At the RPBE//r2SCAN+rVV10 level, the etch step *Hf + *OH + HCl(g) + H2O(g) → *Hf-Cl + H2O(g) + H2O(g) (HCl turning OH into H2O, with H2O as the proton's relay) on monoclinic HfO2(-111) slab with a hydroxylated surface, OH densities 2.3 per nm² (terminal) and 2.3 per nm² (bridging) (surface unit cell of 1.31 nm²) (remark: not checked against measurements; a better way to the gas may need less) shows a desorption energy of the two gaseous products together of 1.27 eV.